Computed values

a single Mo adatom at a close-packed step, with Al in every second site of its edge, of Mo(110) was studied in transition-state theory on r2SCAN+rVV10 (remark: this method missed its lab check on barriers; the adatom is metastable, as it's lower once it enters or rearranges the surface; the slab's magnetism may be an artefact; the added element's arrangement is assumed; the prefactor is assumed, and may be tenfold off), where its rate per path of descending the step by exchange (25 °C) equals 24 s⁻¹, its rate per path of descending the step by exchange (100 °C) equals 3700 s⁻¹, its rate per path of descending the step by exchange (250 °C) equals 1.2e+06 s⁻¹ and its rate per path of descending the step by exchange (400 °C) equals 2.9e+07 s⁻¹.
a single Rh adatom at an A step (with a square microfacet), with Ge in every second site of its edge, of Rh(111) was studied in transition-state theory on r2SCAN+rVV10 with PBEsol's prefactor (remark: this method missed its lab check on barriers; the adatom is metastable, as it's lower once it enters or rearranges the surface; the slab's magnetism may be an artefact; the added element's arrangement is assumed; the prefactor is assumed, and may be tenfold off; only a scale, as the barrier is under 3 kT), where its rate per path of descending the step by exchange (25 °C) equals 2.2e+11 s⁻¹, its rate per path of descending the step by exchange (100 °C) equals 3.3e+11 s⁻¹, its rate per path of descending the step by exchange (250 °C) equals 5.5e+11 s⁻¹ and its rate per path of descending the step by exchange (400 °C) equals 7.2e+11 s⁻¹.
one Mn adatom at the triangular-microfaceted B step of the Cu(111) surface was studied in transition-state theory on RPBE with r2SCAN+rVV10's prefactor (remark: the same calculation in r2SCAN+rVV10 missed its lab check on barriers; the prefactor is assumed, and may be tenfold off), where its rate per path of descending the step by exchange (25 °C) equals 6.5e+09 s⁻¹, its rate per path of descending the step by exchange (100 °C) equals 2e+10 s⁻¹ and its rate per path of descending the step by exchange (250 °C) equals 6.9e+10 s⁻¹.
a single Ru adatom at an A step (with a square microfacet), with Ta in every third site of its edge, of Ru(0001) was studied in transition-state theory on RPBE with PBEsol's prefactor (remark: the same calculation in r2SCAN+rVV10 missed its lab check on barriers; the added element's arrangement is assumed; the prefactor is assumed, and may be tenfold off), where its rate per path of descending the step by exchange (25 °C) equals 1300 s⁻¹, its rate per path of descending the step by exchange (100 °C) equals 99000 s⁻¹, its rate per path of descending the step by exchange (250 °C) equals 1.4e+07 s⁻¹ and its rate per path of descending the step by exchange (400 °C) equals 2.3e+08 s⁻¹.